Ni6In2N [Fm-3m] by DFT-HSE06 → theoretical energy gap 0.00 eV